Calculated properties

According to transition-state theory on rev-vdW-DF2//r²SCAN+rVV10, the reaction MoO2Cl2 → MoO2Cl* + Cl* (with one of the surface's O pulled off it and onto the Mo in the product's settled form) on amorphous HfO2 with a surface F density of 6.7 nm⁻² (1.19 nm² cell, gas at 10 Pa) (remark: this method missed its lab check on sticking probabilities; includes a rearrangement of the surface; one patch of a glass that a learned potential made; the slab has a lower form) has a Arrhenius activation energy of the reaction from the adsorbed state (250 °C) of 0.59 eV, a log10 of the rate constant of the reaction from the adsorbed state in s⁻¹ (250 °C) of 7.2 and a log10 of the forward rate per site in s⁻¹, ignoring the reverse reaction (250 °C) of 3.3.